compound; system; functional; remark; thermochemical threshold at 0 K [eV]
gas-phase dissociative electron attachment e⁻ + Ru(cod)(CO) → Ru(cod)⁻ + CO; cod: 1,5-cyclooctadiene; PBE0-D3(BJ)//ωB97X-D3(BJ); not checked against measurements; 1.70
gas-phase dissociative electron attachment e⁻ + In(tBu)2 → In(tBu)⁻ + tBu; -; PBE0-D3(BJ)//ωB97X-D3(BJ); not checked against measurements; 0.27
gas-phase dissociative ionization e⁻ + HNMe2 → NMe2 + H⁺ + 2 e⁻; parent molecule: dimethylamine; r2SCAN-D4//ωB97X-D3(BJ); -; 17.29
gas-phase dissociative ionization e⁻ + WCl5(OMe2) → WCl4(OMe2)⁺ + Cl + 2 e⁻; -; ωB97M-V//ωB97X-D3(BJ); not checked against measurements; 10.21
the gas-phase ion-pair formation e⁻ + WF3Cl2 → WF3Cl⁺ + Cl⁻ + e⁻; -; B2GP-PLYP-D3(BJ)//ωB97X-D3(BJ); not checked against measurements; 8.41
the gas-phase dissociative electron attachment e⁻ + Rh(MeCp)(C4H6) → Rh(C4H6) + MeCp⁻; ligand: butadiene; B2GP-PLYP-D3(BJ)//ωB97X-D3(BJ); not checked against measurements; 3.16
polar dissociation of an isolated GaH2Cl molecule to GaH2⁺ and Cl⁻ by electron impact; -; ωB97M-V//ωB97X-D3(BJ); not checked against measurements; 7.93
gas-phase dissociative attachment (e + NH2OH → OH⁻ + NH2); parent molecule: hydroxylamine; PBE0-D3(BJ)//ωB97X-D3(BJ); not checked against measurements; 1.02